Computed values

RuNiSi4 (P4/mmm), (101) surface, 9.5 Å film | PBEsol | mean distance to the nearest neighbour 2.329 Å | distance between the film's outermost nuclei 7.713 Å | shortest distance between two atoms 2.277 Å
manganese telluride (MnTe) (P63/mmc), (11-20) surface plane, 4.1 Å film | PBEsol (remark: not the ground state) | mean distance to the nearest neighbour 2.706 Å | distance between the film's outermost nuclei 2.917 Å | shortest distance between two atoms 2.706 Å
TaVC2 (R-3m), (11-20) surface plane, 4.6 Å film | PBE | mean distance to the nearest neighbour 2.085 Å | distance between the film's outermost nuclei 3.128 Å | shortest distance between two atoms 1.994 Å
Mg3SSeTe (P3m1), (11-20) surface plane, 10.6 Å film | PBEsol | mean distance to the nearest neighbour 2.508 Å | distance between the film's outermost nuclei 9.519 Å | shortest distance between two atoms 2.357 Å
hcp Au (P63/mmc), (0001) surface, 21.9 Å film | PBEsol | mean distance to the nearest neighbour 2.877 Å | distance between the film's outermost nuclei 19.28 Å | shortest distance between two atoms 2.877 Å
copper (Cu), film with its surfaces parallel to the (0001) planes, about 14 Å thick, with Co for the outermost Cu | PBEsol | mean distance to the nearest neighbour 2.504 Å | height between the outermost atoms 12.29 Å | distance from a replaced site to the nearest atom of the rest of the film 2.492 Å
AlNi2As (Pmc21), (010) surface plane, 5.6 Å film | PBEsol | mean distance to the nearest neighbour 2.315 Å | distance between the film's outermost nuclei 4.649 Å | shortest distance between two atoms 2.236 Å
GaIn3Sb4 (Cm), (010) surface plane, 11.5 Å film | PBE | mean distance to the nearest neighbour 2.776 Å | distance between the film's outermost nuclei 9.985 Å | shortest distance between two atoms 2.674 Å
Nb3TaO8 (Cmmm), (010) surface plane, 10.5 Å film | PBE | mean distance to the nearest neighbour 1.973 Å | distance between the film's outermost nuclei 9.604 Å | shortest distance between two atoms 1.859 Å
In2O3 (Pbcn), (010) surface, 5.5 Å film | r2SCAN | mean distance to the nearest neighbour 2.080 Å | distance between the film's outermost nuclei 4.757 Å | shortest distance between two atoms 2.001 Å
MoSi3C4 (P3m1), (11-20) surface plane, 6.2 Å film | PBE | mean distance to the nearest neighbour 1.837 Å | distance between the film's outermost nuclei 4.984 Å | shortest distance between two atoms 1.763 Å
Ga4GeS8 (C2/m), (110) surface, 7.0 Å film | PBE (remark: doubtful: the cells may differ in a second way, such as a distortion that only some of them made, so their differences needn't come from the stated change) | mean distance to the nearest neighbour 2.249 Å | distance between the film's outermost nuclei 6.973 Å | shortest distance between two atoms 2.202 Å
AlInSb2 (P3m1), (11-20) surface plane, 6.7 Å film | PBEsol | mean distance to the nearest neighbour 2.702 Å | distance between the film's outermost nuclei 5.120 Å | shortest distance between two atoms 2.646 Å
PbBa (Cmcm), (100) surface plane, 7.9 Å film | PBEsol | mean distance to the nearest neighbour 3.315 Å | distance between the film's outermost nuclei 5.210 Å | shortest distance between two atoms 3.030 Å
RhTi (P-6m2), (11-20) surface plane, 8.6 Å film | PBEsol | mean distance to the nearest neighbour 2.583 Å | distance between the film's outermost nuclei 7.243 Å | shortest distance between two atoms 2.549 Å
3R-MoSSe, nanosheet, 2 layers | PBE+D3(BJ) | mean distance to the nearest neighbour 2.446 Å | height between the outermost atoms 9.402 Å | mean spacing of the layers 6.160 Å